Simulation summary

We ran BEEF-vdW on a neutral vacant zinc site in BaZn2AlGe (I4mm, no. 107) (25-site supercell) and found that its density of states within about 0.4 eV of the Fermi level is 0.355 states/eV per atom.
When a neutral Nb vacancy in MgNbPt2 (P4/mmm) (32-atom cell) is calculated with r²SCAN+SOC, the density of states within about 0.4 eV of the Fermi level is 0.471 states/eV per atom.
We ran HSE06+D3(BJ) on bismuth at the niobium position (site 2 of 2) in niobium(IV) selenide (NbSe2) (P63/mmc, no. 194) (site fraction 1/12) and found that its density of states within about 0.4 eV of the Fermi level is 0.475 states/eV per atom.
When lithium at the palladium position in Sr2Pd (I4/mmm, no. 139) (site fraction 1/9) is calculated with r²SCAN+SOC, the density of states within about 0.4 eV of the Fermi level is 0.669 states/eV per atom.
We ran optB88-vdW on a sheet of Bi3Te4 (remark: doubtful) and found that its density of states within about 0.4 eV of the Fermi level is 0.435 states/eV per atom.
We ran r2SCAN meta-GGA on neutral antisite gallium on the platinum sublattice (site 3 of 5) in Pt12GaSn3 (P4/mmm, no. 123) (32-site supercell) and found that its density of states within about 0.4 eV of the Fermi level is 0.330 states/eV per atom.
We ran BEEF-vdW on gold at the copper position in Ca2LaCu (P4mm, no. 99) (site fraction 1/8) and found that its density of states within about 0.4 eV of the Fermi level is 1.193 states/eV per atom.
We ran GGA-PBEsol on neutral antisite platinum on the silicon sublattice (next to 2 Pt and 1 Si) in La3Pt2Si4 (C2/m, no. 12) (27-site supercell) and found that its density of states within about 0.4 eV of the Fermi level is 0.605 states/eV per atom.
When Zn2AlTe4 (P-42m, no. 111) is calculated with DFT-LDA, the density of states within about 0.4 eV of the Fermi level is 0.510 states/eV per atom.
We ran HSE06 hybrid DFT on Ta8NiB6 (C2/m, no. 12) (far configuration) and found that its density of states within about 0.4 eV of the Fermi level is 0.314 states/eV per atom.
When bismuth at the silicon position (5-fold site) in BaPdSi3 (I4mm, no. 107) (site fraction 1/15) is calculated with r2SCAN meta-GGA, the density of states within about 0.4 eV of the Fermi level is 0.320 states/eV per atom.
When As substituting for Bi in Ca5Bi3 (P63/mcm) (1 in 12) is calculated with r2SCAN meta-GGA, the density of states within about 0.4 eV of the Fermi level is 0.267 states/eV per atom.